With LDA, we obtain for Co3Ni2Si10 [C2/m, monoclinic] an atomic volume of 12 Å3/atom.
With LAK, we obtain for HfTiSi2O8 [Immm, orthorhombic] an atomic volume of 10 Å3/atom.
Calculations on MnTi2C2 [P4/mbm] with PBE yield an atomic volume of 10 Å3/atom.
With MACE-MPA-0 (machine-learned potential), we obtain for GaAlN2 [P4/mmm, tetragonal] an atomic volume of 9 Å3/atom.